Simulation summary

| compound | symmetry | method | remark | result |
|---|---|---|---|---|
| Ga2La2Si | Cmcm, no. 63 | DFT (r2SCAN) | - | distance between nearest gallium atoms 2.50 angstrom; nearest-neighbour Ga–Si distance 2.51 angstrom; nearest-neighbour La–Si distance 3.19 angstrom; nearest-neighbour La–Ga distance 3.21 angstrom |
| F7HfTm | P21, no. 4 | DFT (r2SCAN) | - | 5d orbital population per Tm atom (occupied states) 0.9; mean energy of the filled thulium 5d states measured from the valence band edge -2.58 eV; 5d orbital population per Hf atom (occupied states) 1.4; mean energy of the filled hafnium 5d states measured from the valence band edge -2.89 eV; 2p orbital population per F atom (occupied states) 5.6; mean energy of the filled fluorine 2p states measured from the valence band edge -1.77 eV |
| CaNb2O7Y | Imma, no. 74 | r2SCAN shifted to the HSE06 gap | - | n_∞ 2.27; high-frequency dielectric constant 5.14; refractive index at a wavelength of 589 nm 2.10; birefringence Δn at long wavelengths 0.089; birefringence value (Δn) at λ = 589 nm 0.093; photon energy hν at the 1 per micron onset of direct absorption 1.32 eV |
| In4As3Te | I-42m | r2SCAN+rVV10 | metallic, and in good metals electrons carry most of the heat | Pugh ratio (K/G) 5.01; speed of sound (longitudinal) 3.29 km s⁻¹; speed of sound (transverse waves) 1.31 km s⁻¹; mean acoustic wave velocity 1.48 km s⁻¹; Debye characteristic temperature 140 K; minimum lattice thermal conductivity κ_min 0.33 W m-1 K-1 |